Calculated properties

At the harmonic transition-state theory on rev-vdW-DF2 level, the reaction ZnF* → Zn* + F* on Ru(0001) (remark: this method missed its lab check on barriers) shows a log10 of the forward rate constant in s⁻¹ at 200 °C of 8.5, a log10 of the forward rate constant in s⁻¹ at 300 °C of 9.1, a log10 of the forward rate constant in s⁻¹ at 400 °C of 9.6 and a log10 of the reverse rate constant in s⁻¹ at 300 °C, per site at unit coverages of 10.8.
At the harmonic transition-state theory on rev-vdW-DF2 level, *MoOBr → *MoBr + *O over Mo(110) (remark: this method missed its lab check on barriers; further bonds break past the saddle) shows a log10 of the forward rate constant in s⁻¹ at 200 °C of 8.8, a log10 of the forward rate constant in s⁻¹ at 300 °C of 9.4, a log10 of the forward rate constant in s⁻¹ at 400 °C of 9.9 and a log10 of the reverse rate constant in s⁻¹ at 300 °C, per site at unit coverages of 8.9.
At the harmonic transition-state theory on r2SCAN+rVV10//rev-vdW-DF2 level, the reaction Rh(CH3)(PF3)2* → Rh(PF3)2* + CH3* on Rh(211) (remark: the same calculation in rev-vdW-DF2 missed its lab check on barriers; the slab's lower magnetic state isn't used) shows a log10 of the forward rate constant in s⁻¹ at 200 °C of 12.0, a log10 of the forward rate constant in s⁻¹ at 300 °C of 12.2, a log10 of the forward rate constant in s⁻¹ at 400 °C of 12.4 and a log10 of the reverse rate constant in s⁻¹ at 300 °C, per site at unit coverages of 6.5.